Calculated properties

Task: estimate the r²SCAN result for CsYW2O8(110) (C2/c).
Answer: surface energy γ 0.65 J m-2

Task: estimate the rev-vdW-DF2 result for kawazulite (Bi2Te2Se).
Answer: average volume per atom 32.9 Å^3/atom

Task: estimate the r2SCAN+rVV10 result for SnTe5 (P-3m1).
Answer: average volume per atom 31.4 Å^3/atom

Q: What does r²SCAN give for the (131) surface of LaCoGe2 (Cmcm)?
A: The E_ad (intact NH3, r2SCAN) is -0.84 eV.

Q: What does r²SCAN give for NaTa3O8 (P2_1/c)?
A: The computed E_gap is 4.12 eV.

Q: What does r²SCAN give for K3VSe4 (I-42m)?
A: The magnetic moment per atom is 0.00 μB/atom.

Task: estimate the r2SCAN+rVV10 result for In15WSe16S8 (Cm).
Answer: ρ_calc 4.35 g/cm^3 and cohesive energy of the solid 3.44 eV atom⁻¹

Q: What does r2SCAN+rVV10 give for Ga4GeSb2Se (I-4)?
A: The average volume per atom is 25.9 Å^3/atom.

Task: estimate the r²SCAN result for Ba3PdCd3 (Imm2).
Answer: shear modulus 10 GPa and modulus of elasticity in tension 25 GPa

Task: estimate the r²SCAN result for KGd(CO3)2 (C2/c).
Answer: shear modulus 25 GPa and modulus of elasticity in tension 65 GPa

Q: What does r2SCAN+rVV10 give for CaAs2O6(10-11) (P-31m) (remark: about 0.6 eV less on a face of like energy)?
A: The semi-local DFT electron affinity (EA) is 3.75 eV and the ionization potential (semilocal DFT) is 8.26 eV.

Q: What does r²SCAN give for Bi3Nb12WO36 (P1)?
A: The ΔE_f is -2.58 eV atom⁻¹.

Task: estimate the r²SCAN result for Sc11Ta3O24 (P1).
Answer: ΔE_f -3.67 eV atom⁻¹

Q: What does r²SCAN give for Ce3Ag4Sn4(011) (Immm)?
A: The workfunction is 3.72 eV.

Task: estimate the r²SCAN result for Rh2NiSn (Fm-3m).
Answer: ρ_calc 11.00 g/cm^3 and cohesive energy of the solid 4.97 eV atom⁻¹

Q: What does r²SCAN give for MnCoAl(110) (I4mm)?
A: The surface energy γ is 1.95 J m-2.

Task: estimate the r2SCAN0 result for Sr7LuZr8(BO3)16 (P1).
Answer: ΔE_f -3.21 eV atom⁻¹

Q: What does RPBE give for the (0001) surface of TiWNi6 (P-6m2)?
A: The RPBE ΔE_ads(*H) is -0.61 eV, the RPBE E_ad(OH) is -0.93 eV and the RPBE ΔΔE_ads (H − OH) is 0.32 eV.

Q: What does r²SCAN give for HfTaCN (P4/mmm)?
A: The incompressibility is 307 GPa.

Q: What does r2SCAN+rVV10 give for YSb3Te6(0001) (R3m)?
A: The surface energy γ is 0.18 J m-2.

Task: estimate the r2SCAN+U result for Li2NiMnTi2O8 (C2/m).
Answer: incompressibility 131 GPa

Task: estimate the r²SCAN result for MgZnO2 (P3m1).
Answer: ρ_calc 4.28 g/cm^3, energy above the convex hull of competing phases 53 meV per atom and cohesive energy of the solid 4.47 eV atom⁻¹

Q: What does HSEsol give for Cs12BiHg12Sb11Se36 (Cm)?
A: The computed E_gap is 1.50 eV.

Task: estimate the HSE result for In3TaO7 (P-1).
Answer: average volume per atom 12.3 Å^3/atom